Computed values

When a neutral N interstitial in TaNbC2 in P-6m2 (32-atom cell) is calculated with PBEsol, the density of states within about 0.4 eV of the Fermi energy is 0.346 states/eV per atom.

We ran r²SCAN on Zn substituting for In in antiperovskite Sc3InN in Pm-3m (1 in 7) and found that its ΔE_sub is 0.68 eV.

When the (101) face of AgAuZr4 in #123 (12.5 Å film) is calculated with PBEsol, the density of states within about 0.2 eV of the Fermi energy is 0.856 states/eV per atom.

We ran HSE06 on a P_Si center (site 3 of 5) in ordered Sn0.5Ge0.1875Si0.3125 in #6 (1 in 10) and found that its density of states within about 0.4 eV of the Fermi energy is 0.108 states/eV per atom.

When the (100) face of Co2NiPd in #119 (3.6 Å film) is calculated with HSE06 (remark: doubtful: the cells may be in different spin or electronic states, so their differences needn't come from the stated change), the net magnetization is 1.38 μB/atom.

We ran optB86b-vdW on the (100) face of ordered MgS0.2Te0.8 in #119 (9.0 Å film) (remark: doubtful: it includes the strain energy of another functional's geometry) and found that its surface energy σ is 0.48 J/m².

We ran HSE06 on the (11-20) face of N2STh2 in #164 (12.0 Å film) and found that its surface energy σ is 1.27 J/m².

We ran r2SCAN+D3(BJ) on N substituting for O (site 1 of 2) in Ti2O3 in Immm (1 in 27) and found that its density of states within about 0.4 eV of the Fermi energy is 0.480 states/eV per atom.